Simulation summary

## WMo₇ (Im3̄m), -3% strain applied along the [001] axis
DFT-PBEsol results
mass per unit volume: 11.70 g/cm³
average nearest-neighbor distance: 2.702 Å
min. Mo–1NN distance: 2.702 Å
longest center-to-vertex distance in the Mo coordination polyhedron: 2.702 Å
average strain perpendicular to the loading direction: 0.817 %